At the optB88-vdW//rev-vdW-DF2 level, the reaction Mo(C6H6)2(g) + 2/3 Si3H8(g) → MoSi2(s) + C6H6(g) + 3 C2H2(g) + 8/3 H2(g) (remark: this method missed its lab check, putting depositions too far uphill) shows a ΔE_rxn (electronic) of 3.93 eV, a reaction free energy at 200 °C with each gas at 1 bar of 0.22 eV, a reaction free energy at 300 °C with each gas at 1 bar of -0.47 eV and a reaction free energy at 400 °C with each gas at 1 bar of -1.17 eV. According to optB88-vdW//rev-vdW-DF2, the reaction Mo(N(CH3)2)4(g) + 24/13 SiH4(g) → Mo(s) + 24/13 SiH3N(CH3)2(g) + 24/13 HN(CH3)2(g) + 4/13 C2H6(g) + 2/13 N2(g) (remark: this method missed its lab check, putting depositions too far uphill) has a ΔE_rxn (electronic) of -1.99 eV, a reaction free energy at 200 °C with each gas at 1 bar of -2.92 eV, a reaction free energy at 300 °C with each gas at 1 bar of -3.15 eV and a reaction free energy at 400 °C with each gas at 1 bar of -3.38 eV. At the r2SCAN+rVV10//rev-vdW-DF2 level, the reaction 31 Ni(Me-amd)2(g) + 12 SiHCl3(g) → Ni31Si12(s) + 62 CH3NC(CH3)NCH2(g) + 19 H2(g) + 36 HCl(g) (Me-amd: N,N'-dimethylacetamidinate) (remark: this method missed its lab check, putting depositions too far uphill) shows a ΔE_rxn (electronic) of 74.44 eV, a reaction free energy at 200 °C with each gas at 1 bar of 12.89 eV, a reaction free energy at 300 °C with each gas at 1 bar of 2.13 eV and a reaction free energy at 400 °C with each gas at 1 bar of -8.66 eV. According to RPBE//rev-vdW-DF2, the reaction Sc(acac)3(g) + SiH2I2(g) → ScSi(s) + 9/2 C2H2(g) + 6 CO(g) + 7 H2(g) + 2 I(g) (acac: acetylacetonate) (remark: this method missed its lab check, putting depositions too far uphill) has a ΔE_rxn (electronic) of 25.36 eV, a reaction free energy at 200 °C with each gas at 1 bar of 11.43 eV, a reaction free energy at 300 °C with each gas at 1 bar of 8.97 eV and a reaction free energy at 400 °C with each gas at 1 bar of 6.51 eV. At the optB88-vdW//rev-vdW-DF2 level, the reaction Co(acac)2(g) + 4 SiH3Cl(g) → CoSi2(s) + 3/2 CH3CCC(CH3)O(g) + 2 SiCl2(g) + 5/2 CO(g) + 17/2 H2(g) (acac: acetylacetonate) (remark: this method missed its lab check, putting depositions too far uphill) shows a ΔE_rxn (electronic) of 7.80 eV, a reaction free energy at 200 °C with each gas at 1 bar of 0.39 eV, a reaction free energy at 300 °C with each gas at 1 bar of -0.93 eV and a reaction free energy at 400 °C with each gas at 1 bar of -2.26 eV. According to r2SCAN+rVV10//rev-vdW-DF2, the reaction 2 Ni(EtCp)2(g) + 54 Al(CH3)2Cl(g) → Ni2Al3(s) + 24 AlH(CH3)2(g) + 27 Al(CH3)Cl2(g) + 18 C2H2(g) + 25 CH3(g) (remark: this method missed its lab check, putting depositions too far uphill) has a ΔE_rxn (electronic) of 103.68 eV, a reaction free energy at 200 °C with each gas at 1 bar of 71.17 eV, a reaction free energy at 300 °C with each gas at 1 bar of 65.77 eV and a reaction free energy at 400 °C with each gas at 1 bar of 60.31 eV. At the optB88-vdW//rev-vdW-DF2 level, the reaction Ti(C6H6)2(g) + 4 SiH3Cl(g) → TiSi2(s) + C6H6(g) + 2 SiCl2(g) + 3 C2H2(g) + 6 H2(g) (remark: this method missed its lab check, putting depositions too far uphill) shows a ΔE_rxn (electronic) of 8.00 eV, a reaction free energy at 200 °C with each gas at 1 bar of 2.91 eV, a reaction free energy at 300 °C with each gas at 1 bar of 1.96 eV and a reaction free energy at 400 °C with each gas at 1 bar of 1.00 eV. According to r2SCAN+rVV10//rev-vdW-DF2, the overall W(s) deposition reaction from W(C₆H₆)₂(g) and 6 H₂O₂(g), releasing C₆H₆(g), 6 CO₂(g) and 9 H₂(g) (remark: this method missed its lab check, putting depositions too far uphill) has a ΔE_rxn (electronic) of -17.68 eV, a reaction free energy at 200 °C with each gas at 1 bar of -24.50 eV, a reaction free energy at 300 °C with each gas at 1 bar of -25.58 eV and a reaction free energy at 400 °C with each gas at 1 bar of -26.67 eV.